{"compound": "Hf3SnO8", "space_group": "Immm", "method": "MACE-MPA-0 (machine-learned potential)", "average volume per atom [Å³ per atom]": 12.7}